First-principles data

TbZn (100) [Pm-3m] contact on SmSF (001) [P4/nmm] by r2SCAN+rVV10 with HSE06 band edges (remark: this method failed a lab check: a barrier's change between two metals on one substrate; 4f levels left out) => n-type Schottky barrier -0.32 eV, p-type Schottky barrier 2.36 eV
Ir (111)/Mg-terminated KMgF3 (001) (cubic perovskite type) by r2SCAN+rVV10 with HSE06 band edges => n-type Schottky barrier 5.26 eV
4H-SiC with an a-AlTaO4 overlayer by r2SCAN with hybrid band edges (remark: a learned potential made the glass; this method failed a lab check: barrier for electrons) => ΔEc (AlTaO4 relative to 4H-SiC) 0.514 eV
Yb3Ge5 in contact with AlN (000-1) by r2SCAN with HSE06 band edges (remark: this method failed its lab check) => n-type Schottky barrier 3.42 eV, p-type Schottky barrier 2.19 eV
YP (100) [Fm-3m] contact on Cu2WS4 (001) [I-42m] by r2SCAN+rVV10 with HSE06 band edges (remark: this method failed a lab check: a barrier's change between two metals on one substrate) => n-type Schottky barrier 0.26 eV, p-type Schottky barrier 2.04 eV
LuSi in contact with SiGe (001) by r2SCAN with HSE06 band edges => n-type Schottky barrier 0.44 eV, p-type Schottky barrier 0.60 eV
ScAl3 (110) [Pm-3m] contact on AlInP2 (100) [P-4m2] [zincblende (110)] by r2SCAN+rVV10 with HSE06 band edges (remark: this method failed a lab check: a barrier's change between two metals on one substrate) => n-type Schottky barrier 1.12 eV, p-type Schottky barrier 1.06 eV
Ir (001)/GaN (11−20) (wurtzite type) by r2SCAN+rVV10 with HSE06 band edges => n-type Schottky barrier 1.41 eV; vs lab value: Ir on GaN: Schottky barrier for electrons = 1.13 eV
Zn (0001)/AlF3 (10−10) (rhombohedral trifluoride type) by r2SCAN+rVV10 with HSE06 band edges => n-type Schottky barrier 2.04 eV
Al (110) [Fm-3m] contact on Ag2O (110) [Pn-3m] by r2SCAN+rVV10 with HSE06 band edges (remark: this method failed a lab check: a barrier's change between two metals on one substrate) => n-type Schottky barrier -0.06 eV, p-type Schottky barrier 1.10 eV
Pd13Te3 (100) [Fd-3m] contact on YNiBi (100) [F-43m] by r2SCAN+rVV10 with HSE06 band edges (remark: this method failed a lab check: a barrier's change between two metals on one substrate) => n-type Schottky barrier 0.20 eV, p-type Schottky barrier 0.02 eV
Ta2C in contact with GaN (10-10) by r2SCAN with HSE06 band edges (remark: this method failed its lab check) => n-type Schottky barrier 0.59 eV, p-type Schottky barrier 2.57 eV
Fm-3m Cu(100) on Pca21 ZrO2(100) by r2SCAN+rVV10 with HSE06 band edges (remark: this method failed a lab check: a barrier's change between two metals on one substrate) => n-type Schottky barrier 1.34 eV, p-type Schottky barrier 4.16 eV; vs lab value: Cu on ZrO2: Schottky barrier for electrons = 3.25 eV (ALD film on (100) Si, internal photoemission)
NbN in contact with ZnO (10-10) by r2SCAN with HSE06 band edges (remark: this method failed its lab check) => n-type Schottky barrier 0.08 eV, p-type Schottky barrier 2.42 eV
TiAl3 on c-BN(110) by r2SCAN with HSE06 band edges (remark: this method failed its lab check) => n-type Schottky barrier 2.79 eV, p-type Schottky barrier 2.99 eV
Fm-3m VH2(110) on P21/c La2SiO5(010) by r2SCAN+rVV10 with HSE06 band edges (remark: this method failed a lab check: a barrier's change between two metals on one substrate) => n-type Schottky barrier 1.90 eV, p-type Schottky barrier 4.34 eV
Cr(110) on HfO2(100) (polar orthorhombic hafnia structure) by r2SCAN+rVV10 with HSE06 band edges => n-type Schottky barrier 1.84 eV
AuCu in contact with AlAs (001) by r2SCAN with HSE06 band edges (remark: this method failed its lab check) => n-type Schottky barrier 1.02 eV, p-type Schottky barrier 0.97 eV
Cr3Ga on 6H-SiC(0001) by r2SCAN with HSE06 band edges (remark: this method failed its lab check) => n-type Schottky barrier 1.13 eV, p-type Schottky barrier 1.78 eV
GaN with an a-Ti0.6Ba0.4O1.6 overlayer by r2SCAN with hybrid band edges (remark: a learned potential made the glass; this method failed a lab check: barrier for electrons) => ΔEc (Ti0.6Ba0.4O1.6 relative to GaN) 1.664 eV
Fm-3m NdSe(100) on P-6m2 InSe(0001) by r2SCAN+rVV10 with HSE06 band edges (remark: this method failed a lab check: a barrier's change between two metals on one substrate; 4f levels left out) => n-type Schottky barrier 0.36 eV, p-type Schottky barrier 0.74 eV
PdTe2/1L-SnS2 contact by r2SCAN+rVV10 with HSE06 band edges (remark: this method failed a lab check: a barrier's change between two contacts, against spectra) => n-type Schottky barrier 0.269 eV, p-type Schottky barrier 2.194 eV
Pd (001)/LaScO3 (001) (orthorhombic perovskite type) by r2SCAN+rVV10 with HSE06 band edges => n-type Schottky barrier 3.05 eV
Ti3Au in contact with Ge (110) by r2SCAN with HSE06 band edges (remark: this method failed its lab check) => n-type Schottky barrier 0.59 eV, p-type Schottky barrier 0.06 eV